Calculated properties

| Compound | Symmetry | Case | measured | Theory | Calculated band gap [eV] |
|---|---|---|---|---|---|
| potassium magnesium bismuth oxide (K3Mg2BiO6) | #12 | - | - | r²SCAN | 2.59 |
| CaMgAgLa intermetallic | #44 | - | - | HSE | 0.00 |
| TiCu3 intermetallic | #194 | using the TiRh3 cell parameters | - | r²SCAN | 0.00 |
| barium calcium zinc telluride (BaCaZnTe3) | #63 | sheared by +6.75% between the [001] and [100] axes | - | DD-PBE0 | 2.13 |
| niobium vanadium nitride (NbVN2) | #25 | 2/2 superlattice | - | r²SCAN | 0.00 |
| beryllium sulfide | #164 | using the BeSe cell parameters | unstrained BeS (F-43m): band gap = 5.5 eV | B1WC | 4.63 |
| CaCuO2 | P4/mmm | +0.75% uniaxial strain along [110] | unstrained CaCuO2 (P4/mmm): band gap = 1.5 eV | rMS-RPBEl | 0.00 |
| thallium strontium tin telluride (Tl2SrSnTe4) | #121 | - | - | HSE | 1.11 |
| TiTaWMo intermetallic | #6 | - | - | TM | 0.00 |
| Cs2HgGeSe4 | #121 | - | - | HSE | 2.60 |
| InAl3As2Sb2 | Cm | - | - | r²SCAN | 0.99 |
| MgSnO3 | P21/m | -1.6% uniaxial strain along [010] | MgSnO3 (phase not stated): optical gap = 3.38 eV (film, direct allowed, spray-deposited from 1:1 Mg:Sn solution, annealed at 500 C, Tauc plot) | GGA-PBEsol | 2.44 |
| SrCaMgAsSb | #36 | - | - | DD-RSH-CAM | 1.64 |
| W2Cu intermetallic | #69 | using the W2Ag cell parameters | - | LDA (VWN) | 0.00 |
| tungsten tantalum vanadium carbide (WTa2V3C3) | #156 | - | - | r²SCAN | 0.00 |
| cesium potassium indium chloride (Cs2KInCl6) | #148 | - | - | r²SCAN | 4.31 |